Calculated properties

[ωB97M-V with measured sublimation enthalpies] reaction W((CH3)3CN)2(N(CH3)2)2(g) + 6 (CH3)3CNH2(g) → W(s) + 12 CH3CH2CH3(g) + 5 N2(g) (remark: this method missed its lab check): ΔH_rxn(298 K) = -3.71 eV